| Crystal | Method | Remark | Energy at the penetration transition state, referenced to the free atom [eV] | Energy at the through-sheet saddle point with respect to an adatom on the defect-free sheet [eV] |
|---|---|---|---|---|
| Cr adatom on a free-standing GaSe monolayer containing a single top-layer Se vacancy | HSE06+rVV10 on r2SCAN+rVV10 geometries | the same calculation in r2SCAN+rVV10 missed its lab check; the highest hop lies on one face, not in the crossing | -0.90 | -0.19 |
| one Li atom on free-standing monolayer 1H-MoSe2 with a vacancy of one Mo and all its six Se neighbours | HSE06+rVV10 on r2SCAN+rVV10 geometries | the same calculation in r2SCAN+rVV10 missed its lab check; the top is a crossing of two electronic states; the empty opening is metastable | -3.10 | -1.48 |